ordered Ga$_{0.375}$Al$_{0.625}$As [P3m1, trigonal], -1.2% (11-20) biaxial strain | DFT (r2SCAN) | hole mass (harmonic mean over directions) 0.259 m_e | energy relative to the unstrained cell 3.377 meV/atom | mean in-plane stress, positive in tension -1.952 GPa